First-principles data

Ta-Ti-W-Ru compound Ta2Ti3WRu6 (space group Immm) by PET-OMat-S (machine-learned potential) => VRH shear modulus G 83.58 GPa, Young's modulus (Voigt–Reuss–Hill average) 223.4 GPa, ω_max(Γ) of the simulation cell 262.5 1/cm, energy of mixing ΔE_mix (reference states: Ta5WRu6 and Ti5WRu6, both in space group Immm) 36.01 meV/atom, Poisson's ratio (Voigt–Reuss–Hill average) 0.337, polycrystalline P-wave velocity 5.366 km/s
As3GaIn4Sb2 (space group R3m) by MACE-MPA-0 (machine-learned potential) => VRH shear modulus G 19.22 GPa, Young's modulus (Voigt–Reuss–Hill average) 50.63 GPa, stiffness matrix element C11 77.39 GPa, stiffness matrix element C12 33.19 GPa, stiffness matrix element C13 27.82 GPa, stiffness matrix element C33 82.58 GPa
Ca-Cu-Bi compound CaCuBi (space group P-62m) by PET-MAD-S 1.6 (machine-learned potential) => VRH shear modulus G 26.83 GPa, Young's modulus (Voigt–Reuss–Hill average) 68.58 GPa, stiffness matrix element C11 73.67 GPa, stiffness matrix element C12 31.41 GPa, stiffness matrix element C13 40.55 GPa, stiffness matrix element C33 100.0 GPa
lanthanum hafnium titanium oxide (La4HfTi2O12) (space group R-3) by MACE-MPA-0 (machine-learned potential) => VRH shear modulus G 59.05 GPa, Young's modulus (Voigt–Reuss–Hill average) 157.2 GPa, stiffness matrix element C11 277.6 GPa, stiffness matrix element C12 125.2 GPa, stiffness matrix element C13 100.9 GPa, stiffness matrix element C33 207.7 GPa